| compound | space group | case | theory | remark | result |
|---|---|---|---|---|---|
| monoclinic hafnium dioxide | P21/c | N dopant on an O site adjacent to an Y dopant on a Hf site (N_O–Y_Hf), charge -1, spin 1/2, on the O site with 4 Hf at a mean 2.20 Å, about C1 symmetry, nucleus: Y with 6 O at 2.14 to 2.32 Å and 1 N at 2.45 Å, part of the defect, 2.45 Å from the atom with the most spin | DD-PBE0 on HSE06 geometries | this charge is never the stable one | net spin on the atom (in its Voronoi cell) 0.034 electrons |
| 3C-carborundum | - | C-on-Si antisite defect adjacent to a C-on-Si antisite defect (C_Si–C_Si), 3C polytype, charge +1, spin 1/2, about Cs symmetry, nucleus: C with 1 C at 1.53 Å and 3 Si at 1.96 to 1.97 Å, 3.15 Å from the atom with the most spin, mean of 2 alike | r2SCAN on HSE06 geometries | - | net spin on the atom (in its Voronoi cell) 0.026 electrons |
| elemental silicon (Si) | - | substitutional Zn adjacent to Cr at an interstitial site (Zn_Si–Cr_i), charge +1, spin 3/2, about C3v symmetry, nucleus: Si with 4 Si at 2.35 to 2.37 Å, 6.03 Å from the atom with the most spin, mean of 6 alike | HSE06 | may be spin-contaminated | net spin on the atom (in its Voronoi cell) -0.019 electrons; net s spin on the atom (in its PAW sphere) -0.001 electrons; net p spin on the atom (in its PAW sphere) -0.008 electrons; net d spin on the atom (in its PAW sphere) -0.001 electrons |